Simulation summary

1. CO adsorbate on Ir(211): detailed balance with unit sticking on optB88-vdW//rev-vdW-DF2 (remark: the same calculation in rev-vdW-DF2 missed its lab check on binding energies) log10(k_des/s⁻¹) at 200 °C -9.1, log10(k_des/s⁻¹) at 300 °C -4.8, log10(k_des/s⁻¹) at 400 °C -1.9
2. anatase (titania), arsenic-on-titanium substitution: HSE06 (remark: this charge state isn't settled) nearest-neighbour As–O distance, charge state +1 1.82 Å, displacement of As from the lattice site in charge state +1 0.01 Å, nearest-neighbour As–O distance, charge state -1 2.02 Å, displacement of As from the lattice site in charge state -1 0.00 Å
3. Si0.5Ge0.5(100)-(2×1), with one F on each dimer atom, etch step F2(g) → F (on a further Ge) + F (on its neighbour Ge and a further Ge), with the surface's Ge-Ge parted (the first reaction of F2 near the Si-Ge back bond of (*Ge)2SiF2; once the site has reacted with 1 F2), at a site where one Ge atom starts bonded to Si at 2.37, Ge at 2.43, Ge at 2.44, Ge at 2.44 Å, 1.22 nm² cell: HSE06-D3(BJ)//r2SCAN+rVV10 (remark: r2SCAN+rVV10 missed its lab check on barriers; another bond may react more easily; one random arrangement of the alloy) activation energy Ea, referenced to the adsorbed state 0.08 eV, transition state energy with respect to the separated reactants 0.04 eV, activation energy of the reverse reaction 4.32 eV, effective activation energy Ea,eff (largest uphill climb from any state to a later one) 0.08 eV
4. α-quartz silicon dioxide, antimony-on-silicon substitution, charge 0, spin 1/2, about C1 symmetry, nucleus: Si with 4 O at 1.61 to 1.62 Å, 3.34 Å from the atom with the most spin: r2SCAN on HSE06 geometries (remark: the isotropic part lacks core polarization) ²⁹Si isotropic hyperfine coupling constant -14.3 MHz, anisotropic ²⁹Si hyperfine constant b (A∥ = a + 2b) -0.96 MHz
5. Ga2O3 (amorphous), Ga atom (neighbours O at 1.86, 1.87, 1.92, 1.92 and 2.23 Å; nearest metal Ga at 2.99 Å; 4.56 Å from the defect) at an O vacancy (charge +1; the missing O was bonded to 3 Ga; nearest metals Ga at 1.9 Å, Ga at 2.2 Å, Ga at 2.3 Å, Ga at 3.3 Å and Ga at 3.4 Å): LAK on r2SCAN geometries (remark: not checked against measurements; a learned potential made the glass; the isotropic part lacks core polarization; this form is never the stable one in HSE06) a_iso for ⁶⁹Ga 19.9 MHz, ⁶⁹Ga hyperfine tensor principal component with the smallest absolute value 19.0 MHz, gallium-69 principal hyperfine parameter A of intermediate magnitude 19.7 MHz, principal ⁶⁹Ga hyperfine coupling constant of largest magnitude 21.1 MHz
6. Ti(OiPr)4 adsorbed on bare Mo(110), molecularly adsorbed at 0.65 per nm²: vdW-DF2 (remark: the same calculation in r2SCAN+rVV10 missed its lab check) adsorption energy, negative when adsorption is favourable -2.10 eV
7. bromellite (beryllia), boron-on-beryllium substitution, charge state -1, off-center B, free-carrier scattering neglected, defect concentration 1×10²⁰ cm⁻³, directionally averaged: PBEsol (partly with r2SCAN force constants) + T-matrix and Boltzmann transport (remark: the same calculation in r2SCAN missed its lab check on dopants that give free carriers; the defect's scattering is probably a little low) κ_lat at 300 K with boundary scattering (L = 20 nm) 39.6 W/(m K), κ_lat at 300 K with boundary scattering (L = 100 nm) 75.7 W/(m K), κ_lat at 300 K with boundary scattering (L = 1000 nm) 112 W/(m K)
8. B1 tantalum monocarbide, yttrium-on-tantalum substitution: RPBE (remark: not checked against measurements) principal value of the isotropic elastic dipole tensor, P (positive = expansive) 13.1 eV